Computed values

Within GGA-PBEsol, the Co-Ir compound Co3Ir [Pm-3m] is found to have a mean atomic volume of 11.2 Å³/atom.